DFT results

Q: What does DFT-r2SCAN give for ordered FeSe1.5S0.5 (space group #6) (300 K)?
A: The third-order force as a percentage of the second-order force for classical thermal displacements is 11, the four-phonon percentage of the total scattering rate of heat-carrying phonons is 3 and the coherence contribution to lattice thermal conductivity in percent is 0.00.